Simulation summary

When a nickel substitutional on gold in trigonal Y-Au-Zn compound Y₃AuZn₂ (#164) (site fraction 1/6) is calculated with PBEsol, the DOS near EF (about ±0.4 eV) is 0.803 states/eV per atom.

When a cesium substitutional on barium in orthorhombic barium magnesium lanthanum oxide (BaMgLa₂O₅) (#71) (site fraction 1/5) is calculated with LDA (remark: doubtful: it includes the strain energy of another functional's geometry), the energy of substitution is 3.84 eV.